Simulation summary

## alpha-distrontium divanadate (001) surface (space group P-1), outermost layer O, subsurface O and SrO2, from the bulk band edges
HSE06 results
electron affinity: 2.66 eV

## ordered Cd0.2Zn0.8Se (space group R3m)
r2SCAN with HSE06 band edges results
remark: only lower bounds
p type limit above valence band: -0.36 eV
n type limit below conduction band: -0.19 eV

## BeSiAsP (space group Cc), Li replacing Be, growth conditions most conducive to defect formation
r2SCAN with HSE06 band edges results
formation energy with Fermi level in mid gap: 0.94 eV

## Cu2MgSiSe3S (space group Cm), N on Se's site, site 4b at 0.12 0.23 0.74
r2SCAN with HSE06 band edges results
remark: further charges may be stable
transition level above valence band (0/-1): 0.52 eV
transition level below conduction band (0/-1): 1.70 eV

## LiBeP (space group P4/nmm), Li vacancy defect, growth conditions most conducive to defect formation
r2SCAN with HSE06 band edges results
formation energy with Fermi level at valence band top (charge 0): 0.90 eV
formation energy with Fermi level at valence band top (charge -1): 0.93 eV

## Sr2PtHfO6 (001) surface (space group P2_1/c), outermost layer 2 O, subsurface PtHf, from the bulk band edges
HSE06 results
electron affinity: 2.50 eV

## Y2O3, neutral O vacancy, bixbyite, charge 0
r2SCAN results
remark: this method missed its lab check
formation energy (against half a free O2 molecule): 7.02 eV

## Ba2LaAg5S6 (10-1) surface (space group C2/m), outermost layer Ag, subsurface AgS, from the bulk band edges
r2SCAN results
electron affinity: 3.14 eV